DFT results

formula; symmetry; functional; principal EFG component V_zz at the Ir site [×10²¹ V/m²]; EFG asymmetry (Ir); abs(C_Q) for Ir [MHz]; Ir NQR frequency ν_NQR (highest line) [MHz]
BiGa2IrO8; Cmmm; r²SCAN; 18.1; 0.27; 356; 180